Simulation summary

a shorted capacitor of wurtzite AlN (0001) between Rh(110) electrodes, 8 cation planes thick, fcc Rh strained to fit the film, abrupt single-domain model, at the interface that the polarization points away from; r²SCAN+rVV10 (remark: not checked against measurements); N(film)–Rh(electrode) contacts per unit interface area 12.0 per nm²; shortest distance from a film nitrogen atom to an electrode rhodium atom 2.03 Å; interatomic distance averaged over N(film)···Rh(electrode) contacts 2.14 Å; Al(film)–Rh(electrode) contacts per unit interface area 19.2 per nm²; shortest distance from a film aluminum atom to an electrode rhodium atom 2.60 Å; interatomic distance averaged over Al(film)···Rh(electrode) contacts 2.94 Å